{"formula": "initially bare TiN(100), then modified (N replaced by 2 O: 11.2 per nm²)", "case": "recoil ejection of Ti from the surface, kick along the outward normal to the Ti atom, which has 5 Ti-O bonds to the surface and lies 0.44 Å below the highest atom, 0.71 nm² cell at 0 K, one trajectory after a recoil of 11.6 eV", "xc": "r2SCAN molecular dynamics", "site-projected magnetic moment of the Ti (atomic spheres) at 8.05 fs [Bohr magnetons]": 0.74, "site-projected magnetic moment of the Ti (atomic spheres) at 16.75 fs [Bohr magnetons]": 1.20, "site-projected magnetic moment of the Ti (atomic spheres) at 24.8 fs [Bohr magnetons]": 1.60, "site-projected magnetic moment of the Ti (atomic spheres) at 36.21 fs [Bohr magnetons]": 1.89, "site-projected magnetic moment of the Ti (atomic spheres) at 50.79 fs [Bohr magnetons]": 2.10, "site-projected magnetic moment of the Ti (atomic spheres) at 67.63 fs [Bohr magnetons]": 2.22}